First-principles data

According to PET-MAD-S 1.6 (machine-learned potential), the (010) MoGeSi surface (Fdd2, no. 43) (11.0 Å film) has a surface energy per unit area of 1.57 J/m2.
According to LAK, the (111) cubic cadmium fluoride surface (19.0 Å film) (remark: doubtful: it includes the strain energy of another functional's geometry) has a surface energy per unit area of 0.59 J/m2.
According to PBE0@PBE, the neutral V(S) defect in a sheet of Ge2SSe (32-atom cell) has an electron affinity of 3.23 eV.
According to MACE-MPA-0 (machine-learned potential), B substituting for C (next to 3 Si and 1 Sn) in Sn2Si3C4Ge (P3m1) (1 in 16) has a substitution energy E_sub of -0.47 eV.
According to DFT (r2SCAN), a neutral Cu interstitial in Ag10SbPS8 (Cm) (40-atom cell) has a cell spin magnetic moment of 1 μ_B and a largest atomic spin magnetic moment of 0.127 μ_B.
At the WC level, the (110) Zr2CN surface (P4/mmm, no. 123) (7.0 Å film) (remark: doubtful: it includes the strain energy of another functional's geometry) shows a surface energy per unit area of 1.68 J/m2.
According to PET-OMat-S (machine-learned potential), a neutral Al-on-Sc antisite in ScGa2AlN4 (P-42m) (32-atom cell, from the pure elements) has a ΔE_f of -0.03 eV.
According to DFT-PBE, the (110) tantalum pentoxide surface (Cmmm, no. 65) (14.9 Å film) has an ionisation energy of 6.46 eV.
According to MACE-MPA-0 (machine-learned potential), the W(Ta) defect in TaTi3Si4 (Pmmm, no. 47) (1 in 4) has a substitution energy E_sub of 0.70 eV.
According to DFT-PBE, the (100) GeSiO4 surface (P-42_1m, no. 113) (8.6 Å film) has an ionisation energy of 8.19 eV.
At the DFT-PBE level, a free-standing 2D crystal of Bi2Sb2TeSe5 shows an electron affinity of 4.98 eV.
According to DFT-PBE, Ti2NbVSi8 (C222, no. 21) has a mass density of 4.606 g/cm^3, an average nearest-neighbor distance ⟨d_NN⟩ of 2.519 Å, a lattice constant a of 8.231 Å, a cell parameter along the b axis of 8.543 Å, a cell length c of 4.760 Å and an average distance from V to its 10 nearest neighbors of 2.640 Å.